Within PET-OMAD-S (machine-learned potential), MgHg₃Te₄ (R3m) is found to have an E_f of -0.30 eV atom⁻¹.
Within MACE-MPA-0 (machine-learned potential), W₂GaC (R3m) is found to have an E_f of 0.02 eV atom⁻¹.
GaB₄N₄Sb (Imm2) was studied in PET-MAD-S 1.6 (machine-learned potential) (remark: doubtful: it relaxed to a cell whose proportions differ from the given one's by over 8%), where its E_f equals -0.26 eV atom⁻¹.
Within optB86b-vdW, Ti₃Ta₂NbV₃Ru₃ (Cmm2) (remark: doubtful: it includes the strain energy of another functional's geometry) is found to have an E_f of -0.32 eV atom⁻¹.
MnWB₄ (Immm) was studied in RPA@PBEsol (remark: doubtful: it includes the strain energy of another functional's geometry), where its E_f equals -0.16 eV atom⁻¹.
Mg₂PbSnS₄ (P2/m) was studied in rMS-RPBEl (remark: doubtful: it includes the strain energy of another functional's geometry), where its E_f equals -0.82 eV atom⁻¹.
NaGaIn2Cl6 (R-3) was studied in hybrid DFT (HSE06), where its E_f equals -1.21 eV atom⁻¹.
Within DFT (PBEsol), Y₂NbVO₈ (I4̄m2) is found to have an E_f of -3.15 eV atom⁻¹.